Simulation summary

Task: estimate the DFT (r2SCAN) result for LiSmSe2 in P3m1, trigonal.
Answer: density 4.92 g/cm³ and energy above competing phases 18 meV/atom

Task: estimate the hybrid DFT (HSE06) result for trigonal lithium hexafluorozirconate.
Answer: electronic permittivity 2.17, lowest optical vibration at Γ 167 cm⁻¹ and highest vibration at Γ, with the longitudinal shift 627 cm⁻¹